Simulation summary

We ran SevenNet-0+D3(BJ) (machine-learned potential) on TaAs (I41md) (under biaxial strain of -2.25% in the (001) plane) and found that its lowest zone-center optical phonon frequency (negative if imaginary) is 86.63 cm-1.

We ran MACE-MPA-0 (machine-learned potential) on ordered Sn0.5Ge0.5Se2 (Cmmm) and found that its lowest zone-center optical phonon frequency (negative if imaginary) is -57.99 cm-1.

When MoReAg2O6 (R-3) is calculated with MACE-MPA-0 (machine-learned potential), the lowest zone-center optical phonon frequency (negative if imaginary) is 62.55 cm-1.

When a sheet of GeSb2Te4 is calculated with SevenNet-0 (machine-learned potential), the lowest zone-center optical phonon frequency (negative if imaginary) is 26.48 cm-1.

When GeTiO4 (Cmmm) is calculated with PBE, the lowest zone-center optical phonon frequency (negative if imaginary) is 66.51 cm-1.

We ran LDA on a sheet of TaTe2 (+3% biaxial strain in its plane) and found that its lowest zone-center optical phonon frequency (negative if imaginary) is 94.91 cm-1.

When 1T-NbTe2 (P-3m1) (+2.25% shear strain between [1-100] and [0001]) is calculated with optB88-vdW, the lowest zone-center optical phonon frequency (negative if imaginary) is 102.1 cm-1.

We ran MACE-MPA-0 (machine-learned potential) on a sheet of SnTiS4 (strained +3% along both in-plane axes) and found that its lowest zone-center optical phonon frequency (negative if imaginary) is -148.4 cm-1.